With PBEsol, we obtain for rhombohedral ordered In0.5Ga0.5N (R-3m, rhombohedral) a lattice parameter a of 3.136 angstrom, a c-axis lattice parameter of 15.44 angstrom, a mass per unit volume of 8.050 g/cm3, a mean nearest-neighbor separation of 2.188 angstrom and a closest atom–atom distance of 2.152 angstrom.
With PBEsol+D3(BJ), we obtain for fluorite-type BaCl2(110) (thickness t = 7.7 Å) a γ_surf of 0.50 J m⁻².
Calculations on a substitutional aluminum impurity at the silicon site (Al_Si) in cubic TaSi3Ge4 (P-43m, cubic) (with 16.7% aluminum) with PBE (remark: doubtful) yield a DOS near EF (about ±0.4 eV) of 0.242 states/eV per atom.
With PBEsol, we obtain for orthorhombic SnAg2BaSe4 (I222, orthorhombic) (remark: doubtful: the gap is so narrow that the bands may be crossed or inverted) a computed direct gap Eg,dir of 0.381 eV.
With bond-order (force field), we obtain for trigonal ZnCd2Te3(11-20) (P3m1, trigonal) (thickness t = 9.1 Å) a γ_surf of 0.60 J m⁻².
Calculations on a (111) slab of PtFe3 (ca. 11 Å thick, outermost iron exchanged for manganese) with PBEsol yield a magnetic moment of 2.33 μB/atom.
Calculations on wurtzite SnC(10-10) (H-capped slab of thickness 15.4 Å) with PW91 yield an electron affinity of 2.67 eV.
Calculations on orthorhombic Al2GaP2As (Imm2, orthorhombic) with PBE yield a lattice parameter a of 3.950 angstrom, a lattice constant b of 11.84 angstrom, a c-axis lattice parameter of 5.576 angstrom, a mass per unit volume of 3.318 g/cm3, a mean nearest-neighbor separation of 2.399 angstrom and a closest atom–atom distance of 2.385 angstrom.
With PBEsol, we obtain for a neutral cobalt vacancy (V_Co) in tetragonal CoTiZrSi2 (I-4m2, tetragonal) (25-atom host supercell) a mean outward relaxation of the nearest neighbours around the defect of -0.059 angstrom and a maximum host-atom displacement of 0.213 angstrom.
Calculations on a substitutional tantalum impurity at the niobium site (Ta_Nb) in hexagonal WNbS4 (P-6m2, hexagonal) (substitution level 1/4) with PBE+D3(BJ) yield a ΔE_sub of 0.00 eV.
With PBEsol, we obtain for wolframite TaInO4 (P2/c, monoclinic) a closest atom–atom distance of 1.899 angstrom.
With r²SCAN, we obtain for trigonal Nb2Ta2TiHfC6 (P3m1, trigonal) a DOS near EF (about ±0.4 eV) of 0.290 states/eV per atom.